Computed values

HSE06 on r²SCAN geometries run on low-density amorphous InGaZnO₄ (5.53 g/cm³), In atom (neighbours O at 2.07, 2.10, 2.15, 2.16, 2.23 and 2.53 Å; nearest metal Ga at 2.96 Å; 4.64 Å from the defect) at an O vacancy (charge +1; the missing O was bonded to 2 In and 1 Ga; nearest metals In at 1.9 Å, In at 2.2 Å, Ga at 2.9 Å, Ga at 3.2 Å and Zn at 3.2 Å) (remark: not checked against measurements; a learned potential made the glass; this method's Ga and In couplings were 30 to 70% too small in two measured radicals; the isotropic part lacks core polarization; this form is never the stable one in HSE06) finished: a_iso(¹¹⁵In) = 66.5 MHz, smallest-magnitude eigenvalue of the In-115 hyperfine matrix = 63.9 MHz, ¹¹⁵In hyperfine coupling tensor principal component (intermediate in magnitude) = 64.4 MHz, largest-magnitude principal value of the ¹¹⁵In hyperfine tensor = 71.3 MHz